Computed values

hybrid DFT (HSE06) gives Cl<sub>Si</sub> in Si-I (overall spin moment 1 μB when the defect charge is +2, 0 μB when it is +1) (remark: the spin is unsure; may be a broken-symmetry spin state; such barriers missed their lab check, and real ones can be far lower) a classical activation energy for hole capture at charge +1, from the CC diagram of 0.02 eV and an activation barrier for capture of a hole at charge +1, Marcus model of 0.02 eV. DD-r2SCAN predicts that interstitial Au in monoclinic HfO2 (P21/c) (net spin 0 μB at charge +1 and 1 μB at charge 0) (remark: one charge is never the lowest (negative U); from an extrapolated curve; such barriers missed their lab check, and real ones can be far lower) has a classical electron trapping barrier from configuration-coordinate potential energy curves, defect charge +1 before capture of 0.14 eV. hybrid DFT (HSE06) predicts that Ru on Al's site in α-Al2O3 (R-3c) (net spin 0 μB at charge -1 and 1 μB at charge -2) (remark: one charge is never the lowest (negative U); such barriers missed their lab check, and real ones can be far lower) has a classical electron trapping barrier from configuration-coordinate potential energy curves, defect charge -1 before capture of 0.30 eV. DD-r2SCAN predicts that a vacancy of P in zinc-blende InP (F-43m) (net spin 1 μB at charge +2 and 0 μB at charge +1) (remark: one charge is never the lowest (negative U); one vibration describes it poorly; such barriers missed their lab check, and real ones can be far lower) has a classical activation energy for hole capture at charge +1, from the CC diagram of 0.14 eV. HISS predicts that the V<sub>Zn</sub>–H<sub>i</sub> complex in InGaZnO<sub>4</sub> (No. 10) (cation-ordered cell, M = 1 μB at charge +2, M = 0 μB at charge +1) (remark: the carrier changes its orbital on the way; such barriers missed their lab check, and real ones can be far lower) has a classical electron trapping barrier from configuration-coordinate potential energy curves, defect charge +2 before capture of 0.61 eV, an electron capture barrier from Marcus theory (initial charge state +2) of 0.73 eV and an activation barrier for capture of a hole at charge +1, Marcus model of 0.04 eV. DD-r2SCAN predicts that Al<sub>Zr</sub> in monoclinic ZrO<sub>2</sub> (overall spin moment 1 μB when the defect charge is 0, 0 μB when it is -1) (remark: the same atoms are lower as another defect; the host also self-traps holes; from an extrapolated curve; such barriers missed their lab check, and real ones can be far lower) has a classical activation energy for hole capture at charge -1, from the CC diagram of 0.00 eV and an activation barrier for capture of a hole at charge -1, Marcus model of 0.00 eV. hybrid DFT (HSE06) predicts that P on Si's site next to interstitial H in beta-Si3N4 (P63/m) (net spin 0 μB at charge 0 and 1 μB at charge -1) (remark: it has rearranged away from the named sites; one charge is never the lowest (negative U); such barriers missed their lab check, and real ones can be far lower) has a classical activation energy for hole capture at charge -1, from the CC diagram of 2.00 eV. HISS predicts that Cr<sub>Si</sub> in quartz (SiO<sub>2</sub>) (No. 154) (total magnetization (μB): 3 for q = -1, 4 for q = -2, metastable minimum for q = -2) (remark: such barriers missed their lab check, and real ones can be far lower) has a classical electron trapping barrier from configuration-coordinate potential energy curves, defect charge -1 before capture of 0.03 eV and an electron capture barrier from Marcus theory (initial charge state -1) of 0.03 eV. HISS predicts that Ru<sub>Ge</sub> in Ge-I (overall spin moment 0 μB when the defect charge is 0, 1 μB when it is -1) (remark: the carrier changes its orbital on the way; from an extrapolated curve; such barriers missed their lab check, and real ones can be far lower) has a classical electron trapping barrier from configuration-coordinate potential energy curves, defect charge 0 before capture of 0.01 eV and a classical activation energy for hole capture at charge -1, from the CC diagram of 0.74 eV. DD-r2SCAN predicts that interstitial B in 4H-SiC (P63mc) (net spin 0 μB at charge +3 and 1 μB at charge +2, in a metastable form at charge +2) (remark: one vibration describes it poorly; such barriers missed their lab check, and real ones can be far lower) has a classical activation energy for hole capture at charge +2, from the CC diagram of 0.19 eV. hybrid DFT (HSE06) gives Te<sub>O</sub> in monoclinic Ga<sub>2</sub>O<sub>3</sub> (O site, CN = 3 (Ga), d<sub>avg</sub> = 1.91 Å, M = 0 μB (q = +2), 1 μB (q = +1)) (remark: a lower electronic state was found; one charge is never the lowest (negative U); one vibration describes it poorly; from an extrapolated curve; such barriers missed their lab check, and real ones can be far lower) a classical electron trapping barrier from configuration-coordinate potential energy curves, defect charge +2 before capture of 0.00 eV. DFT (r2SCAN) predicts that Ru<sub>Ga</sub> in wurtzite GaN (No. 186) (total magnetization (μB): 3 for q = 0, 4 for q = -1, metastable minimum for q = 0) (remark: a lower electronic state was found; the spin is unsure; the carrier changes its orbital on the way; from an extrapolated curve; such barriers missed their lab check, and real ones can be far lower) has a classical electron trapping barrier from configuration-coordinate potential energy curves, defect charge 0 before capture of 0.12 eV and a classical activation energy for hole capture at charge -1, from the CC diagram of 1.73 eV. DD-r2SCAN predicts that Mn<sub>Ga</sub> in zincblende GaAs (overall spin moment 4 μB when the defect charge is 0, 5 μB when it is -1) (remark: depends on the cell's size; from an extrapolated curve; such barriers missed their lab check, and real ones can be far lower) has a classical activation energy for hole capture at charge -1, from the CC diagram of 0.18 eV. hybrid DFT (HSE06) predicts that a vacancy of Si next to interstitial F in zinc-blende SiGe (F-43m) (an ordered alloy, net spin 0 μB at charge +1 and 1 μB at charge 0) (remark: the same atoms are lower as another defect; the carrier changes its orbital on the way; from an extrapolated curve; such barriers missed their lab check, and real ones can be far lower) has a classical electron trapping barrier from configuration-coordinate potential energy curves, defect charge +1 before capture of 0.42 eV. DD-r2SCAN predicts that N<sub>Al</sub> in w-AlN (total magnetization (μB): 0 for q = 0, 1 for q = -1, metastable minimum for q = 0) (remark: a lower electronic state was found; such barriers missed their lab check, and real ones can be far lower) has a classical electron trapping barrier from configuration-coordinate potential energy curves, defect charge 0 before capture of 2.22 eV, an electron capture barrier from Marcus theory (initial charge state 0) of 1.45 eV, a classical activation energy for hole capture at charge -1, from the CC diagram of 0.96 eV and an activation barrier for capture of a hole at charge -1, Marcus model of 0.48 eV. HISS gives Cu<sub>In</sub> in bixbyite In<sub>2</sub>O<sub>3</sub> (No. 206) (6-fold O-coordinated In site, mean distance 2.18 Å, total magnetic moment 2 μB for q = 0 and 1 μB for q = -1, metastable configuration for q = -1) (remark: the host also self-traps holes; such barriers missed their lab check, and real ones can be far lower) a classical activation energy for hole capture at charge -1, from the CC diagram of 0.19 eV and an activation barrier for capture of a hole at charge -1, Marcus model of 0.12 eV.